DFT results

Ta₅CdS₁₂ (space group #157), middle dopant–dopant configuration by MACE-MPA-0 (machine-learned potential) (remark: doubtful: it includes the strain energy of another functional's geometry) → interaction energy of the pair (negative for attraction) 0.026 eV
Na3Ag3Mn3Te5S (space group Cm), close pair by r²SCANh (remark: not the ground state; doubtful: it includes the strain energy of another functional's geometry) → interaction energy of the pair (negative for attraction) -0.275 eV
ordered Hf₀.₅Zr₄.₅Ga₃O (space group #12), middle dopant–dopant configuration by PET-MAD-S 1.6 (machine-learned potential) → interaction energy of the pair (negative for attraction) 0.007 eV
Zr7SnNb2C4N6 (space group Cm), far pair by HSE (remark: doubtful: it includes the strain energy of another functional's geometry) → interaction energy of the pair (negative for attraction) 0.018 eV
Sc₇TaAg₄Zn₄ (space group #139), middle dopant–dopant configuration by r²SCAN+SOC (remark: doubtful: it includes the strain energy of another functional's geometry) → interaction energy of the pair (negative for attraction) -0.228 eV
Sr₂Ca₂La₄In₇Sn (space group #166), long dopant–dopant distance by HSE (remark: doubtful: it includes the strain energy of another functional's geometry) → interaction energy of the pair (negative for attraction) -0.056 eV
Si15Cl (space group Cm), middle pair by GGA-PBEsol (remark: doubtful) → interaction energy of the pair (negative for attraction) -2.189 eV
NbAl8 (space group R3m), far pair by r²SCAN (remark: doubtful: the cell, or its vacuum, may be too small for this result) → interaction energy of the pair (negative for attraction) 0.300 eV
Zr₅TaAsN₅ (space group #8), closely spaced impurity pair by r²SCAN+SOC (remark: doubtful: it includes the strain energy of another functional's geometry) → interaction energy of the pair (negative for attraction) -1.268 eV
Sc15Mo3N16F2 (space group P1), far pair by HSE (remark: doubtful: it includes the strain energy of another functional's geometry) → interaction energy of the pair (negative for attraction) 0.675 eV
K₈CaSe₉ (space group #8), long dopant–dopant distance by N12 (remark: doubtful: it includes the strain energy of another functional's geometry) → interaction energy of the pair (negative for attraction) -0.644 eV
LaW₈C₉ (space group #160), long dopant–dopant distance by BEEF-vdW (remark: doubtful: it includes the strain energy of another functional's geometry) → interaction energy of the pair (negative for attraction) -0.879 eV